Simulation summary

At the r2SCAN level, Ba3FeSn2O9 (#164) (at 2.5 GPa) shows a theoretical band gap of 0.00 eV. According to PBEsol+DMFT, FeCo3N (Pm-3m) (+2.4% uniaxial strain along [110], other dimensions held) has a theoretical band gap of 0.00 eV. According to r2SCAN, WNi4Al3 (#139) (+2% uniaxial strain along [001], other dimensions held) has a theoretical band gap of 0.00 eV. According to PBEsol, Cs4Tl4Te4SeS (#2) has a theoretical band gap of 0.00 eV. According to HLE17, Cs2HfBr5I (I4mm) (-2% biaxial strain in the (110) plane) has a theoretical band gap of 2.83 eV. At the HSE06+D3 level, C13H12N2O2 (#2) (+1.6% biaxial strain in the (001) plane) shows a theoretical band gap of 3.61 eV. According to HSE06, Hf5IrGa2 (I4/mmm) has a theoretical band gap of 0.00 eV. According to HISS, CoCuAuAgSn4 (#8) has a theoretical band gap of 0.00 eV. When CaIn2S4 (Fd-3m) is measured, the optical gap is 2.03 eV (powder, direct, hydrothermal microspheres, UV-Vis DRS Tauc plot). According to PBEsol, CaIn2S4 (I422) has a theoretical band gap of 1.98 eV. At the GW (G0W0 from r²SCAN) level, La2ScInO6 (#12) shows a theoretical band gap of 5.90 eV. According to WC, ordered Ge0.75Sn0.25 (#225) has a theoretical band gap of 0.00 eV. At the HISS level, TiZr3SSe7 (#156) shows a theoretical band gap of 1.04 eV. At the rev-vdW-DF2 level, VP2O6F2 (#147) shows a theoretical band gap of 0.00 eV. At the r2SCAN level, Sn3P2Se6 (#147) (remark: doubtful: the gap is so narrow that the bands may be crossed or inverted) shows a theoretical band gap of 0.12 eV. According to DD-RSH-CAM, HfZrMo2O10 (#2) has a theoretical band gap of 5.20 eV. At the TM level, Ga2S2Te (#166) (-3% biaxial strain in the (0001) plane) shows a theoretical band gap of 0.00 eV.